Calculated properties

Crystal	Space group	Case	Method	Remark	Result	expt.
fluorite-type SrF$_2$	-	-	DFT-PBEsol	-	polycrystalline P-wave velocity 5.245 km s⁻¹; polycrystalline transverse sound velocity 2.815 km s⁻¹; Debye temperature from elastic constants 371.5 K	longitudinal speed of sound 5.248 km/s (fluorite, 295 K, Hill average of single-crystal constants, ultrasonic pulse), transverse speed of sound 2.856 km/s (fluorite, 295 K, Hill average of single-crystal constants, ultrasonic pulse), Debye temperature 378 K (cubic, single crystal)
VCoGe	P6$_3$/mmc, hexagonal	-2.4% biaxial strain in the (0001) plane	PBEsol+DMFT	-	maximum long-time d-shell magnetic moment in the paramagnetic phase 0.487 Bohr magnetons; largest instantaneous d-electron local moment 1.925 Bohr magnetons; quasiparticle mass enhancement 1/Z 1.495	-
Hf$_3$TiAl$_2$C$_2$	P3m1, trigonal	-	r²SCAN+SOC	-	E$_{form}$ -0.79 eV/atom	-
BaZnBO$_3$F	P$\bar{6}$, hexagonal	+1% biaxial strain in the (11-20) plane	PET-MAD-S 1.6 (machine-learned potential)	-	E(ε) − E(0) 1.083 meV/atom; average in-plane stress (tensile positive) 1.288 GPa	-
CoFeO$_3$	R3c, rhombohedral	on the lattice of TiFeO3	DFT (r2SCAN)	-	largest local magnetic moment (spin contribution) 3.904 Bohr magnetons	-
Ca4Co4BCSi2	C2/m	-	DFT-PBEsol	-	D(E) averaged from about 0.4 eV below to about 0.4 eV above E$_F$ 0.483 states/eV per atom; Voigt–Reuss–Hill shear modulus 37.47 GPa; modulus of elasticity (Hill average) 99.25 GPa; highest phonon frequency at q = 0 for the cell used in the calculation 945.7 cm^-1; mixing enthalpy with respect to Immm Ca$_2$Co$_2$CSi and Immm Ca$_2$Co$_2$BSi 0.956 meV/atom; Voigt-Reuss-Hill Poisson ratio ν$_{VRH}$ 0.324	-
GaBAs2	R3m	at 7.5 GPa	DFT (r2SCAN)	without LO-TO splitting	highest-frequency Γ mode without LO–TO splitting 686 cm^-1	-
Al2GaInSb4	P-42m	-	DFT (r2SCAN)	-	ρ 4.913 g cm⁻³; average nearest-neighbor distance ⟨d$_{NN}$⟩ 2.694 angstrom; lattice constant a 6.265 angstrom; unit-cell parameter c 6.247 angstrom; avg. NN distance at the Sb site (4 neighbors) 2.711 angstrom	-
ScInW$_2$N$_6$	Pm, monoclinic	-2% biaxial strain in the (100) plane	DFT (LDA)	-	E(ε) − E(0) 7.612 meV/atom; average in-plane stress (tensile positive) -4.222 GPa	-
MgTaCo$_2$	P4/mmm, tetragonal	-	PBEsol+DMFT	-	maximum long-time d-shell magnetic moment in the paramagnetic phase 0.339 Bohr magnetons; largest instantaneous d-electron local moment 1.431 Bohr magnetons; quasiparticle mass enhancement 1/Z 1.606	-
GaAlN$_2$	C2/m, monoclinic	on the lattice of ScAlN2	DFT (r2SCAN)	-	average nearest-neighbor distance ⟨d$_{NN}$⟩ 2.026 angstrom; avg. NN distance at the Ga site (5 neighbors) 2.117 angstrom	-
VS$_2$IBr	P$\bar{1}$, triclinic	-	rVV10	-	lowest optical phonon frequency at Γ (imaginary shown as negative) 62.90 cm^-1	-